{"compound": "amorphous InGaZnO4 (cooled at 270 K/ps)", "system": "O atom (bonded to 1 In and 2 Ga; 2.92 Å from the defect) at an O vacancy holding one H (charge +1; as H on metal; the missing O was bonded to 2 In and 2 Ga; nearest metals Ga at 1.8 Å, In at 2.1 Å, Ga at 2.3 Å, In at 2.5 Å and In at 3.6 Å)", "method": "r2SCAN", "remark": "such values missed their lab check; a learned potential made the glass", "quadrupole coupling C_Q of ¹⁷O [MHz]": 5.08, "field-gradient asymmetry η": 0.49}